When the gas-phase reaction VH4 + H2O → VH3(OH) + H2 is calculated with CCSD(T)//PBE0-D3(BJ) (remark: not checked against measurements; a large T1 diagnostic), the reaction enthalpy change, ΔH_rxn (298 K) is -183.2 kJ/mol.